DFT results

Calculations on iridium on the aluminum site in ordered In₀.₅Al₀.₅P in P-4m2 (atoms exchanged with reservoirs of the pure elements) with r2SCAN with HSE06 band edges (remark: a lower state may be missing; not checked against measurements) yield a formation energy with the Fermi level at midgap of 2.40 eV and an equilibrium charge state for a mid-gap Fermi level of 0.00 e.
Calculations on Y on In's site in InAl3P4 in P-43m (an ordered alloy, with the pure elements as reservoirs) with r2SCAN with HSE06 band edges (remark: not checked against measurements) yield a formation energy with the Fermi level at midgap of -0.88 eV and an equilibrium charge state for a mid-gap Fermi level of 0.00 e.